We ran DFT-r2SCAN on the lutetium scandium germanide Lu2ScGe2 in P4/mbm, no. 127 and found that its formation energy is -0.9 eV/atom.